Within PBEsol, the polar Pca2₁ phase of Hf0.5Zr0.5O2 with 6.25 cat.% Ca and compensating vacancies on 3.12% of O sites (uniform switching with polar-spacer interchange, (111) film, ε_biax = 0%, one quasirandom Hf15Zr15Ca2O62 cell) (remark: the same calculation in r2SCAN+rVV10 missed its lab check; real films switch at far lower fields) is found to have an intrinsic coercive field for forward switching, from the steepest slope of the energy path of 7.8 MV/cm and a theoretical intrinsic coercivity from the steepest slope of the polarization-reversal path, backward of 3.4 MV/cm.
Within PBEsol, polar orthorhombic (Pca21) HfO2 with Sc on 6.25% of the cation sites and compensating vacancies on 1.56% of the O sites ((111) film at 0% biaxial strain, one quasi-random Hf30Sc2O63 cell, uniform polarization reversal through the tetragonal structure) (remark: the same calculation in r2SCAN+rVV10 missed its lab check; real films switch at far lower fields) is found to have an intrinsic coercive field for forward switching, from the steepest slope of the energy path of 15.7 MV/cm and a theoretical intrinsic coercivity from the steepest slope of the polarization-reversal path, backward of 14.7 MV/cm.
Within r2SCAN, wurtzite GaN with Zn on 16.7% of the cation sites and Si on 16.7% of the cation sites ((0001) film at +2% biaxial strain, one quasi-random Ga32Zn8Si8N48 cell, uniform polarization reversal through the layered hexagonal structure) (remark: the same calculation in r2SCAN+rVV10 missed its lab check; real films switch at far lower fields) is found to have an intrinsic coercive field for forward switching, from the steepest slope of the energy path of 39.8 MV/cm and a theoretical intrinsic coercivity from the steepest slope of the polarization-reversal path, backward of 40.2 MV/cm.
cation–anion codoped Pca2₁ ZrO2 (La on 6.25% of cation sites, Cl on 3.12% of anion sites) (zero external stress, single Zr30La2O62Cl2 SQS cell, concerted ferroelectric switching via tetragonal geometry) was studied in r2SCAN (remark: the same calculation in r2SCAN+rVV10 missed its lab check; real films switch at far lower fields), where its intrinsic coercive field for forward switching, from the steepest slope of the energy path equals 11.3 MV/cm and its theoretical intrinsic coercivity from the steepest slope of the polarization-reversal path, backward equals 13.9 MV/cm.
vacancy-compensated, anion-doped Pca2₁ ZrO2 with N on 3.12% of anion sites and 1.56% of O sites empty ((001) film at +2% biaxial strain (Zr32O61N2 cell), uniform switching through the Pbcm phase, oxygen moving across the cation layers) was studied in r2SCAN+rVV10 (remark: this method missed its lab check; real films switch at far lower fields), where its intrinsic coercive field for forward switching, from the steepest slope of the energy path equals 15.1 MV/cm and its theoretical intrinsic coercivity from the steepest slope of the polarization-reversal path, backward equals 14.1 MV/cm.
polar orthorhombic (Pca21) HfO2 with Y on 9.38% of the cation sites and V on 9.38% of the cation sites (fully relaxed at zero stress, one Hf26Y3V3O64 special quasirandom structure, uniform switching path that exchanges the polar and spacer layers) was studied in PBEsol (remark: the same calculation in r2SCAN+rVV10 missed its lab check; another path to the same state is lower; real films switch at far lower fields), where its intrinsic coercive field for forward switching, from the steepest slope of the energy path equals 9.9 MV/cm and its theoretical intrinsic coercivity from the steepest slope of the polarization-reversal path, backward equals 7.5 MV/cm.
polar orthorhombic (Pca21) HfO2 with Y on 12.5% of the cation sites and compensating vacancies on 3.12% of the O sites ((001) film at 0% biaxial strain, one quasi-random Hf28Y4O62 cell, uniform polarization reversal with oxygen crossing the cation planes, through Pbcm) was studied in r2SCAN+rVV10 (remark: this method missed its lab check; real films switch at far lower fields), where its intrinsic coercive field for forward switching, from the steepest slope of the energy path equals 21.7 MV/cm and its theoretical intrinsic coercivity from the steepest slope of the polarization-reversal path, backward equals 31.0 MV/cm.
Within PBEsol, wz-GaN:Mg,Si with 8.33% Mg and 8.33% Si as percentages of all cation sites ((0001) layer under equibiaxial strain of -2%, one Ga40Mg4Si4N48 special quasi-random cell, domain-wall-free polarity inversion through the h-BN-like layered structure) (remark: the same calculation in r2SCAN+rVV10 missed its lab check; real films switch at far lower fields) is found to have an intrinsic coercive field for forward switching, from the steepest slope of the energy path of 49.2 MV/cm and a theoretical intrinsic coercivity from the steepest slope of the polarization-reversal path, backward of 49.0 MV/cm.
Within LDA, cation–anion codoped Pca2₁ HfO2 (Gd on 6.25% of cation sites, F on 3.12% of anion sites) (stress-free, one Hf30Gd2O62F2 SQS, homogeneous ferroelectric reversal, oxygen shifting across the cation planes via the Pbcm phase) (remark: the same calculation in r2SCAN+rVV10 missed its lab check; real films switch at far lower fields) is found to have an intrinsic coercive field for forward switching, from the steepest slope of the energy path of 21.9 MV/cm and a theoretical intrinsic coercivity from the steepest slope of the polarization-reversal path, backward of 20.4 MV/cm.
cation–anion codoped Pca2₁ ZrO2 (Y on 3.12% of cation sites, Cl on 1.56% of anion sites) (zero external stress, single Zr31YO63Cl SQS cell, concerted ferroelectric switching via tetragonal geometry) was studied in r2SCAN (remark: the same calculation in r2SCAN+rVV10 missed its lab check; real films switch at far lower fields), where its intrinsic coercive field for forward switching, from the steepest slope of the energy path equals 10.6 MV/cm and its theoretical intrinsic coercivity from the steepest slope of the polarization-reversal path, backward equals 9.8 MV/cm.
polar o-phase Hf0.5Zr0.5O2 (Pca21, No. 29) with Se at an anion-site fraction of 1.56% (zero external stress, single Hf16Zr16O63Se SQS cell, concerted ferroelectric switching via tetragonal geometry) was studied in r2SCAN (remark: the same calculation in r2SCAN+rVV10 missed its lab check; the tetragonal structure is distorted; real films switch at far lower fields), where its intrinsic coercive field for forward switching, from the steepest slope of the energy path equals 15.2 MV/cm and its theoretical intrinsic coercivity from the steepest slope of the polarization-reversal path, backward equals 12.1 MV/cm.
Within LDA, polar orthorhombic (Pca21) Hf0.5Zr0.5O2 with Sn on 6.25% of the cation sites ((111) film, 0% biaxial strain, Hf15Zr15Sn2O64 SQS cell, homogeneous polarization switching via Pbcm with O crossing the cation planes) (remark: the same calculation in r2SCAN+rVV10 missed its lab check; real films switch at far lower fields) is found to have an intrinsic coercive field for forward switching, from the steepest slope of the energy path of 16.0 MV/cm and a theoretical intrinsic coercivity from the steepest slope of the polarization-reversal path, backward of 16.8 MV/cm.
polar orthorhombic (Pca21) Hf0.5Zr0.5O2 with Ba on 3.12% of the cation sites and W on 3.12% of the cation sites (stress-free, one Hf15Zr15BaWO64 SQS, homogeneous ferroelectric reversal, oxygen shifting across the cation planes via the Pbcm phase) was studied in r2SCAN (remark: the same calculation in r2SCAN+rVV10 missed its lab check; real films switch at far lower fields), where its intrinsic coercive field for forward switching, from the steepest slope of the energy path equals 16.1 MV/cm and its theoretical intrinsic coercivity from the steepest slope of the polarization-reversal path, backward equals 17.7 MV/cm.
Within PBEsol, the polar Pca2₁ phase of Hf0.5Zr0.5O2 with 3.12 cat.% Ba and compensating vacancies on 1.56% of O sites (uniform switching with polar-spacer interchange, (111) film, ε_biax = -1%, one quasirandom Zr16Hf15BaO63 cell) (remark: the same calculation in r2SCAN+rVV10 missed its lab check; real films switch at far lower fields) is found to have an intrinsic coercive field for forward switching, from the steepest slope of the energy path of 10.8 MV/cm and a theoretical intrinsic coercivity from the steepest slope of the polarization-reversal path, backward of 7.8 MV/cm.
polar orthorhombic (Pca21) Hf0.5Zr0.5O2 with Sr on 3.12% of the cation sites and Ta on 6.25% of the cation sites (stress-free, one quasi-random Zr15Hf14Ta2SrO64 cell, uniform polarization reversal with oxygen crossing the cation planes, through Pbcm) was studied in LDA (remark: the same calculation in r2SCAN+rVV10 missed its lab check; real films switch at far lower fields), where its intrinsic coercive field for forward switching, from the steepest slope of the energy path equals 17.4 MV/cm and its theoretical intrinsic coercivity from the steepest slope of the polarization-reversal path, backward equals 17.9 MV/cm.
Within r2SCAN+rVV10, the polar Pca2₁ phase of Hf0.5Zr0.5O2 with 6.25 cat.% Ba and compensating vacancies on 3.12% of O sites ((111) film, +2% biaxial strain, Hf15Zr15Ba2O62 SQS cell, homogeneous polarization switching via Pbcm with O crossing the cation planes) (remark: this method missed its lab check; the polar phase is strongly distorted; real films switch at far lower fields) is found to have an intrinsic coercive field for forward switching, from the steepest slope of the energy path of 14.1 MV/cm and a theoretical intrinsic coercivity from the steepest slope of the polarization-reversal path, backward of 15.3 MV/cm.
polar orthorhombic (Pca21) Hf0.5Zr0.5O2 with Y on 12.5% of the cation sites and W on 6.25% of the cation sites (fully relaxed at zero stress, one Hf13Zr13Y4W2O64 special quasirandom structure, uniform switching path that exchanges the polar and spacer layers) was studied in PBEsol (remark: the same calculation in r2SCAN+rVV10 missed its lab check; real films switch at far lower fields), where its intrinsic coercive field for forward switching, from the steepest slope of the energy path equals 11.9 MV/cm and its theoretical intrinsic coercivity from the steepest slope of the polarization-reversal path, backward equals 6.6 MV/cm.
wz-AlN:Zn,W with 12.5% Zn and 4.17% W as percentages of all cation sites (unstressed, one Al40Zn6W2N48 SQS, uniform polarity inversion across the flat-layer hexagonal state) was studied in r2SCAN (remark: the same calculation in r2SCAN+rVV10 missed its lab check; real films switch at far lower fields), where its intrinsic coercive field for forward switching, from the steepest slope of the energy path equals 25.5 MV/cm and its theoretical intrinsic coercivity from the steepest slope of the polarization-reversal path, backward equals 25.5 MV/cm.
Within r2SCAN+rVV10, polar orthorhombic (Pca21) ZrO2 with La on 6.25% of the cation sites and compensating vacancies on 1.56% of the O sites ((111) film at -1% biaxial strain, one quasi-random Zr30La2O63 cell, uniform polarization reversal with oxygen crossing the cation planes, through Pbcm) (remark: this method missed its lab check; real films switch at far lower fields) is found to have an intrinsic coercive field for forward switching, from the steepest slope of the energy path of 13.9 MV/cm and a theoretical intrinsic coercivity from the steepest slope of the polarization-reversal path, backward of 13.1 MV/cm.
Within r2SCAN+rVV10, wz-GaN with a cation-site In concentration of 16.7% ((0001) layer under equibiaxial strain of -1%, one Ga40In8N48 special quasi-random cell, domain-wall-free polarity inversion through the h-BN-like layered structure) (remark: this method missed its lab check; real films switch at far lower fields) is found to have an intrinsic coercive field for forward switching, from the steepest slope of the energy path of 47.7 MV/cm and a theoretical intrinsic coercivity from the steepest slope of the polarization-reversal path, backward of 47.7 MV/cm.
polar orthorhombic (Pca21) HfO2 with Sn on 6.25% of the cation sites ((001) film, 0% biaxial strain, Hf30Sn2O64 SQS cell, homogeneous polarization switching via Pbcm with O crossing the cation planes) was studied in LDA (remark: the same calculation in r2SCAN+rVV10 missed its lab check; real films switch at far lower fields), where its intrinsic coercive field for forward switching, from the steepest slope of the energy path equals 17.8 MV/cm and its theoretical intrinsic coercivity from the steepest slope of the polarization-reversal path, backward equals 17.8 MV/cm.
polar orthorhombic (Pca21) ZrO2 with Ba on 3.12% of the cation sites and Nb on 6.25% of the cation sites (fully relaxed at zero stress, one Zr29Nb2BaO64 special quasirandom structure, uniform switching path that exchanges the polar and spacer layers) was studied in r2SCAN+rVV10 (remark: this method missed its lab check; real films switch at far lower fields), where its intrinsic coercive field for forward switching, from the steepest slope of the energy path equals 8.7 MV/cm and its theoretical intrinsic coercivity from the steepest slope of the polarization-reversal path, backward equals 8.5 MV/cm.
Within LDA, zirconium-doped wurtzite ZnO (4.17% of the cation sites) with 4.17% compensating cation vacancies (unstressed, one Zn44Zr2O48 SQS, uniform polarity inversion across the flat-layer hexagonal state) (remark: the same calculation in r2SCAN+rVV10 missed its lab check; real films switch at far lower fields) is found to have an intrinsic coercive field for forward switching, from the steepest slope of the energy path of 13.6 MV/cm and a theoretical intrinsic coercivity from the steepest slope of the polarization-reversal path, backward of 13.4 MV/cm.
Within r2SCAN, polar orthorhombic (Pca21) HfO2 with Ti on 12.5% of the cation sites ((001) film, -2% biaxial strain, Hf28Ti4O64 SQS cell, homogeneous polarization switching via Pbcm with O crossing the cation planes) (remark: the same calculation in r2SCAN+rVV10 missed its lab check; real films switch at far lower fields) is found to have an intrinsic coercive field for forward switching, from the steepest slope of the energy path of 15.6 MV/cm and a theoretical intrinsic coercivity from the steepest slope of the polarization-reversal path, backward of 15.2 MV/cm.
Within r2SCAN, the polar Pca2₁ phase of HfO2 with 6.25 cat.% La and compensating vacancies on 1.56% of O sites (uniform switching with polar-spacer interchange, (001) film, ε_biax = -2%, one quasirandom Hf30La2O63 cell) (remark: the same calculation in r2SCAN+rVV10 missed its lab check; real films switch at far lower fields) is found to have an intrinsic coercive field for forward switching, from the steepest slope of the energy path of 15.5 MV/cm and a theoretical intrinsic coercivity from the steepest slope of the polarization-reversal path, backward of 7.6 MV/cm.
Within LDA, polar orthorhombic (Pca21) ZrO2 with Sr on 6.25% of the cation sites and Nb on 12.5% of the cation sites (fully relaxed at zero stress, one Zr26Nb4Sr2O64 special quasirandom structure, uniform switching path that exchanges the polar and spacer layers) (remark: the same calculation in r2SCAN+rVV10 missed its lab check; real films switch at far lower fields) is found to have an intrinsic coercive field for forward switching, from the steepest slope of the energy path of 5.8 MV/cm and a theoretical intrinsic coercivity from the steepest slope of the polarization-reversal path, backward of 7.6 MV/cm.
Within PBEsol, wz-GaN:Ca,Ti with 8.33% Ca and 8.33% Ti as percentages of all cation sites ((0001) layer under equibiaxial strain of +2%, one Ga40Ca4Ti4N48 special quasi-random cell, domain-wall-free polarity inversion through the h-BN-like layered structure) (remark: the same calculation in r2SCAN+rVV10 missed its lab check; real films switch at far lower fields) is found to have an intrinsic coercive field for forward switching, from the steepest slope of the energy path of 26.7 MV/cm and a theoretical intrinsic coercivity from the steepest slope of the polarization-reversal path, backward of 25.5 MV/cm.
Within LDA, wurtzite GaN with Ca on 8.33% of the cation sites and Zr on 8.33% of the cation sites ((0001) film at -2% biaxial strain, one quasi-random Ga40Ca4Zr4N48 cell, uniform polarization reversal through the layered hexagonal structure) (remark: the same calculation in r2SCAN+rVV10 missed its lab check; real films switch at far lower fields) is found to have an intrinsic coercive field for forward switching, from the steepest slope of the energy path of 44.4 MV/cm and a theoretical intrinsic coercivity from the steepest slope of the polarization-reversal path, backward of 43.2 MV/cm.
Within LDA, polar orthorhombic (Pca21) Hf0.5Zr0.5O2 with La on 12.5% of the cation sites and W on 6.25% of the cation sites (zero external stress, single Hf13Zr13La4W2O64 SQS cell, concerted ferroelectric switching via tetragonal geometry) (remark: the same calculation in r2SCAN+rVV10 missed its lab check; real films switch at far lower fields) is found to have an intrinsic coercive field for forward switching, from the steepest slope of the energy path of 7.1 MV/cm and a theoretical intrinsic coercivity from the steepest slope of the polarization-reversal path, backward of 6.1 MV/cm.
wz-AlN:Ca,Hf with 8.33% Ca and 8.33% Hf as percentages of all cation sites ((0001) layer under equibiaxial strain of -2%, one Al40Ca4Hf4N48 special quasi-random cell, domain-wall-free polarity inversion through the h-BN-like layered structure) was studied in r2SCAN (remark: the same calculation in r2SCAN+rVV10 missed its lab check; real films switch at far lower fields), where its intrinsic coercive field for forward switching, from the steepest slope of the energy path equals 41.2 MV/cm and its theoretical intrinsic coercivity from the steepest slope of the polarization-reversal path, backward equals 39.3 MV/cm.
Within LDA, polar orthorhombic (Pca21) ZrO2 with Si on 3.12% of the cation sites and Sn on 3.12% of the cation sites (stress-free, one quasi-random Zr30SiSnO64 cell, uniform polarization reversal with oxygen crossing the cation planes, through Pbcm) (remark: the same calculation in r2SCAN+rVV10 missed its lab check; real films switch at far lower fields) is found to have an intrinsic coercive field for forward switching, from the steepest slope of the energy path of 16.3 MV/cm and a theoretical intrinsic coercivity from the steepest slope of the polarization-reversal path, backward of 18.0 MV/cm.
Within LDA, wurtzite AlN with Zn on 4.17% of the cation sites and O on 4.17% of the anion sites (stress-free, one quasi-random Al46Zn2N46O2 cell, uniform polarization reversal through the layered hexagonal structure) (remark: the same calculation in r2SCAN+rVV10 missed its lab check; real films switch at far lower fields) is found to have an intrinsic coercive field for forward switching, from the steepest slope of the energy path of 28.0 MV/cm and a theoretical intrinsic coercivity from the steepest slope of the polarization-reversal path, backward of 28.1 MV/cm.